At the r²SCAN+rVV10 level, a T-phase (P42/nmc) ZrO2 (101) film with 5 layers of metal ions and vacuum on both sides (indexed with a = 3.6 Å, b = 3.6 Å, c = 5.2 Å, (1×2) surface cell, unpassivated) (remark: not checked against measurements) shows a mean bond length of surface oxygen with 2 cation neighbours of 2.07 angstrom, a mean Bader charge qB of μ_2-O at the surface of -1.30 e, a mean bond length of surface oxygen with 3 cation neighbours of 2.21 angstrom, a mean Bader charge qB of μ_3-O at the surface of -1.35 e, a mean bond length of surface oxygen with 4 cation neighbours of 2.22 angstrom and a mean Bader charge qB of μ_4-O at the surface of -1.34 e.

According to r²SCAN+rVV10, a free-standing (100) film of 6 cation layers cut from monoclinic (P21/c) HfO2 (in-plane lattice relaxed, with areas as cut, bare) (remark: not checked against measurements) has a mean bond length of surface oxygen with 2 cation neighbours of 1.97 angstrom, a mean Bader charge qB of μ_2-O at the surface of -1.22 e, a mean bond length of surface oxygen with 4 cation neighbours of 2.23 angstrom and a mean Bader charge qB of μ_4-O at the surface of -1.38 e.

According to r²SCAN+rVV10, a T-phase (P42/nmc) Hf0.5Zr0.5O2 (112) film with 8 layers of metal ions and vacuum on both sides (indexed on a 3.6 × 3.6 × 5.2 Å cell, Hf and Zr in alternate planes, in-plane lattice relaxed, with areas as cut, bare) (remark: not checked against measurements; the film left that phase as it relaxed, and what it became depends on the search) has a mean bond length of surface oxygen with 2 cation neighbours of 2.00 angstrom, a mean Bader charge qB of μ_2-O at the surface of -1.26 e, a mean bond length of surface oxygen with 3 cation neighbours of 2.11 angstrom and a mean Bader charge qB of μ_3-O at the surface of -1.31 e.